When scission of surface-bound CCCCC into surface-bound CCCC and a carbon adatom on Ru(0001) is calculated with harmonic transition-state theory on r2SCAN+rVV10//rev-vdW-DF2 (remark: the same calculation in rev-vdW-DF2 missed its lab check on barriers), the log10 of the forward rate constant in s⁻¹ at 200 °C is 2.2, the log10 of the forward rate constant in s⁻¹ at 300 °C is 4.1, the log10 of the forward rate constant in s⁻¹ at 400 °C is 5.4 and the log10 kb (s⁻¹ per site, unit coverages) at 300 °C is 1.2.
We ran harmonic transition-state theory on r2SCAN+rVV10//rev-vdW-DF2 on the reaction SiCl3OCH(CH2N(CH3)2)(CH3)* → dmap* + SiCl3* on Ni/Si-terminated NiSi(111) (dmap: 1-dimethylamino-2-propoxide) (remark: the same calculation in rev-vdW-DF2 missed its lab check on barriers; it probably has a faster way to split; only an estimate, as no saddle converged) and found that its log10 of the forward rate constant in s⁻¹ at 200 °C is -1.6, its log10 of the forward rate constant in s⁻¹ at 300 °C is 0.8, its log10 of the forward rate constant in s⁻¹ at 400 °C is 2.5, its log10 kb (s⁻¹ per site, unit coverages) at 300 °C is -7.1 and its log₁₀ of the surface reaction probability per collision from the gas phase at 300 °C is -4.1.
We ran harmonic transition-state theory on rev-vdW-DF2 on TiHCl3_ad → TiCl3_ad + H_ad on Al-terminated γ-TiAl (110) (remark: this method missed its lab check on barriers) and found that its log10 of the forward rate constant in s⁻¹ at 200 °C is 8.5, its log10 of the forward rate constant in s⁻¹ at 300 °C is 9.4, its log10 of the forward rate constant in s⁻¹ at 400 °C is 10.1 and its log10 kb (s⁻¹ per site, unit coverages) at 300 °C is 8.5.
When the reaction AlBr2Cl* → AlBrCl* + Br* on Al-terminated Al3Ti(110) is calculated with harmonic transition-state theory on optB88-vdW//rev-vdW-DF2 (remark: the same calculation in rev-vdW-DF2 missed its lab check on barriers), the log10 of the forward rate constant in s⁻¹ at 200 °C is 11.0, the log10 of the forward rate constant in s⁻¹ at 300 °C is 11.3, the log10 of the forward rate constant in s⁻¹ at 400 °C is 11.5, the log10 kb (s⁻¹ per site, unit coverages) at 300 °C is 11.8 and the log₁₀ of the surface reaction probability per collision from the gas phase at 300 °C is 0.0.
When the reaction Rh(MeCp)(chd)* + H* → Rh(chd)* + MeCpH* on Rh(111) (MeCpH: 1-methylcyclopentadiene, chd: 1,3-cyclohexadiene) is calculated with harmonic transition-state theory on rev-vdW-DF2 (remark: this method missed its lab check on barriers; the saddle is only one stage's, and another may be higher; DFT didn't follow the whole path; the saddle is mainly another motion than the bond's breaking), the 200 °C forward rate constant per site at unit coverages, log10(k/s⁻¹) is 2.0, the 300 °C forward rate constant per site at unit coverages, log10(k/s⁻¹) is 3.8, the 400 °C forward rate constant per site at unit coverages, log10(k/s⁻¹) is 5.1 and the log10 kb (s⁻¹ per site, unit coverages) at 300 °C is -8.1.
We ran harmonic transition-state theory on rev-vdW-DF2 on loss of one H atom from adsorbed CH3CHC to the surface, forming CH2CHC* and H*, on Al-terminated Al3Ta(110) (remark: this method missed its lab check on barriers) and found that its log10 of the forward rate constant in s⁻¹ at 200 °C is 0.1, its log10 of the forward rate constant in s⁻¹ at 300 °C is 2.4, its log10 of the forward rate constant in s⁻¹ at 400 °C is 4.0 and its log10 kb (s⁻¹ per site, unit coverages) at 300 °C is 7.3.
When the reaction cyclo[CH(O)CHCH2CH2CHCH]* → chd* + O* on Ir(111) (chd: 1,3-cyclohexadiene) is calculated with harmonic transition-state theory on optB88-vdW//rev-vdW-DF2 (remark: the same calculation in rev-vdW-DF2 missed its lab check on barriers), the log10 of the forward rate constant in s⁻¹ at 200 °C is 3.0, the log10 of the forward rate constant in s⁻¹ at 300 °C is 4.8, the log10 of the forward rate constant in s⁻¹ at 400 °C is 6.1 and the log10 kb (s⁻¹ per site, unit coverages) at 300 °C is -0.4.
We ran harmonic transition-state theory on rev-vdW-DF2 on CH3CH(ads) → CH3(ads) + CH(ads) on Si-terminated t-MoSi2(112) (remark: this method missed its lab check on barriers) and found that its log10 of the forward rate constant in s⁻¹ at 200 °C is -5.3, its log10 of the forward rate constant in s⁻¹ at 300 °C is -2.0 and its log10 of the forward rate constant in s⁻¹ at 400 °C is 0.3.
When decomposition of surface-bound SiCl3I to SiCl3* and I* on Ru/Si-terminated CsCl-type RuSi (110) is calculated with harmonic transition-state theory on rev-vdW-DF2 (remark: this method missed its lab check on barriers), the log10 of the forward rate constant in s⁻¹ at 200 °C is 9.6, the log10 of the forward rate constant in s⁻¹ at 300 °C is 10.1, the log10 of the forward rate constant in s⁻¹ at 400 °C is 10.5, the log10 kb (s⁻¹ per site, unit coverages) at 300 °C is -5.1 and the log₁₀ of the surface reaction probability per collision from the gas phase at 300 °C is -0.7.
We ran harmonic transition-state theory on optB88-vdW//rev-vdW-DF2 on AlH2(acac)* → AlH2* + acac* on CoAl(110) (Al/Co termination) (acac: acetylacetonate) (remark: the same calculation in rev-vdW-DF2 missed its lab check on barriers; a much lower path may exist) and found that its log10 of the forward rate constant in s⁻¹ at 200 °C is -8.7, its log10 of the forward rate constant in s⁻¹ at 300 °C is -5.3, its log10 of the forward rate constant in s⁻¹ at 400 °C is -2.8, its log10 kb (s⁻¹ per site, unit coverages) at 300 °C is 6.2 and its log₁₀ of the surface reaction probability per collision from the gas phase at 300 °C is 0.0.
When the reaction Ti(CH3CH(CH3)O)3(NH2)* → Ti(CH3CH(CH3)OH)(CH3CH(CH3)O)2(NH)* on N/Ti-terminated TiN(100) is calculated with harmonic transition-state theory on RPBE//rev-vdW-DF2 (remark: no saddle, and the path may rise further), the log10 of the forward rate constant in s⁻¹ at 200 °C is -1.7, the log10 of the forward rate constant in s⁻¹ at 300 °C is 0.9, the log10 of the forward rate constant in s⁻¹ at 400 °C is 2.8 and the decadic logarithm of the backward rate coefficient in s⁻¹ at 300 °C is 12.6.
When the reaction CH2CH2I* → CH2ICH* + H* on Mo(110) is calculated with harmonic transition-state theory on r2SCAN+rVV10//rev-vdW-DF2 (remark: the same calculation in rev-vdW-DF2 missed its lab check on barriers; a reactant or product has no intact minimum), the log10 of the forward rate constant in s⁻¹ at 200 °C is 9.0, the log10 of the forward rate constant in s⁻¹ at 300 °C is 9.8 and the log10 of the forward rate constant in s⁻¹ at 400 °C is 10.3.